First-principles data

r²SCAN+rVV10 predicts that the reaction O-H* + Si(nPr)Cl3 → O-SiCl3* + C3H8 (first ligand exchange) on hydroxylated (101) surface of α-cristobalite SiO2, 4.9 OH nm⁻², all single silanols (1.63 nm² cell) has a Bader charge of the reacting O atom at the transition state of -1.59 e, a Bader charge of the reacting H atom at the transition state of 0.50 e, a Bader charge of the reacting Si atom at the transition state of 3.00 e and a Bader charge of the reacting C atom at the transition state of -0.73 e.
r²SCAN+rVV10 gives the reaction O-H* + HfCp(NMe2)3 → O-Hf(C5H5)(NMe2)2* + HNMe2 (HfCp(NMe2)3 = (cyclopentadienyl)tris(dimethylamido)hafnium) at a full inhibitor layer of pivalic acid (bound by tBuCOOH + OH* → C5H9O2* + H2O; 3.3 per nm²), less one molecule per cell, on a-HfO2 (6.7 OH/nm²) (1.19 nm² cell) (remark: one patch of a glass that a learned potential made) a Bader charge of the reacting O atom at the transition state of -1.32 e, a Bader charge of the reacting H atom at the transition state of 0.54 e, a Bader charge of the reacting Hf atom at the transition state of 2.42 e and a Bader charge of the reacting N atom at the transition state of -1.25 e.